According to a mean-field microkinetic model on rev-vdW-DF2 (worse than guessing on published processes), plasma-free ALD of Co from dicarbonyl(cyclopentadienyl)cobalt and N2O on Co(0001) (doses: 10 Pa for 2 s then 100 Pa for 10 s, with 5 s purges) (remark: this model missed its lab check; may miss an oxide, with no Hubbard U; the model has no sink for the precursor's carbon, so any that stays limits growth; no growth of Co, with solid C favoured; that may be false, as this functional puts deposition too far uphill) has a net number of Co atoms deposited per unit area per cycle at 100 °C of 0.00 atoms/nm².